DFT results

## Pb2SrN2 (No. 164)
PBEsol results
theoretical band gap: 0.31 eV

## MnNb8 (No. 139)
OFR2 results
theoretical band gap: 0.00 eV

## SnPbS2 (No. 38)
HSE06 results
theoretical band gap: 0.99 eV
measured: SnPbS2 (Pnma): optical gap = 1.05 eV

## Pb2CoNbO6 (Fm-3m)
HSE06 results
remark: doubtful: two programs disagree under PBEsol
theoretical band gap: 2.66 eV

## Sn2Pt2La (No. 129)
PBEsol results
theoretical band gap: 0.00 eV

## C4SO7 (No. 146)
r²SCAN results
theoretical band gap: 2.57 eV

## ordered BeSiP1.5As0.5 (No. 42), P1-ordered, unlike-pair fraction 67%
PBEsol+D3(BJ) results
theoretical band gap: 0.69 eV

## 2H-WTe2 (P63/mmc), at 1 GPa
LAK results
theoretical band gap: 0.95 eV
measured: WTe2 (1T', 6-layer polytype): band gap = 0.06 eV (quantum spin Hall monolayer on bilayer graphene/6H-SiC, scanning tunneling spectroscopy)